Calculated properties

r2SCAN+D3(BJ) run on NbWS2Se2 [Cm, no. 8], Sb at the S position (next to 2 Nb and 1 W), 1 in 12 (remark: doubtful: it includes the strain energy of another functional's geometry) finished: substitution energy E_sub = 2.75 eV
SevenNet-l3i5+D3(BJ) (machine-learned potential) run on tetragonal LaOCl [P4/nmm, no. 129], N at the O position, 1 in 8 finished: substitution energy E_sub = 5.20 eV